r2SCAN predicts that Ta3W4Mo intermetallic (P4/mmm, tetragonal) has a ΔEf of -0.10 eV atom⁻¹.